Simulation summary

1. Ba2ScFeO6 [P4/mmm], ↑↑↓ spin order: rVV10 largest atomic spin magnetic moment 2.466 Bohr magnetons